Simulation summary

Mo(110)-(2×1) with 0.5 ML of O in threefold hollow sites, C atom (in C8H21N2Si; bonded to 3 H and C; one of 6 alike) of reacted SiH2(NHtBu)2 (split into C8H21N2Si (on O) and H (on Mo)), coverage 0.55 per nm² by r²SCAN ΔSCF on r²SCAN+rVV10 geometries (remark: not checked against measurements; other products may be lower) => core-level C 1s binding-energy shift (relative to C bonded to 3 H and C in gaseous SiH2(NHtBu)2, after adding the adsorbate-free surface's work function) -0.45 eV, initial-state part of the C 1s shift (relative to C bonded to 3 H and C in gaseous SiH2(NHtBu)2, after adding the adsorbate-free surface's work function) 1.04 eV, final-state (screening) part of the C 1s shift (relative to C bonded to 3 H and C in gaseous SiH2(NHtBu)2, after adding the adsorbate-free surface's work function) -1.49 eV
O vacancy with added N near the amorphous SiO2/amorphous InGaZnO4 interface, 6.3 Å into the amorphous InGaZnO4 from interface 2 by HSE06 (remark: one site in one model; the glass itself may hold the carrier; includes a wider rearrangement of the stack; an unsure charge correction; this method missed its lab check) => (+3/+2) charge transition level above the VBM of amorphous InGaZnO4 2.28 eV
*IrCl(CO)3 → *Ir(CO)3 + *Cl on Ir(111) predosed with chlorine to 6.8 atoms nm⁻², 1.03 nm² cell by RPBE//rev-vdW-DF2 (remark: the barrier may be too high, as the path starts above the reactants' lowest state; the saddle has no imaginary mode on a rigid slab; the reactant is unbound in this method, so this means little) => activation barrier relative to the adsorbed reactant 0.69 eV
bare AlN(10-10), C atom (in C6H14N; bonded to 3 H and C; C-C 1.54 Å; one of 2 alike) of the adsorbed product of the step SiH3(NiPr2) → SiH3* + NiPr2*, coverage 1.08 per nm² by r²SCAN ΔSCF on r²SCAN+rVV10 geometries (remark: its lab check passed, but had no case like this; the product may have lower forms) => C 1s core ionization energy (relative to the vacuum level of the surface with no adsorbate, calibrated using one experimental peak) 289.81 eV